DFT results

* Tb2PdO4 (Cmce), element: O: r2SCAN, initial state alone mean O 1s core-electron binding energy (CEBE) neglecting final-state effects 527.21 eV, range of initial-state O 1s binding energies across sites 1.45 eV
* Y6WO12 (R-3, rhombohedral), element: O: r2SCAN, initial state alone mean O 1s core-electron binding energy (CEBE) neglecting final-state effects 526.18 eV, range of initial-state O 1s binding energies across sites 1.00 eV
* FeTi2O2(PO4)2 (P21/c), element: O: r2SCAN, initial state alone mean O 1s core-electron binding energy (CEBE) neglecting final-state effects 529.38 eV, range of initial-state O 1s binding energies across sites 0.62 eV
* LiNbO3-type zinc tin trioxide (R3c, rhombohedral), element: O: r2SCAN, initial state alone mean O 1s core-electron binding energy (CEBE) neglecting final-state effects 526.87 eV, range of initial-state O 1s binding energies across sites 0.00 eV
* La10Bi8O27 (P1), element: O: r2SCAN, initial state alone mean O 1s core-electron binding energy (CEBE) neglecting final-state effects 527.27 eV, range of initial-state O 1s binding energies across sites 1.87 eV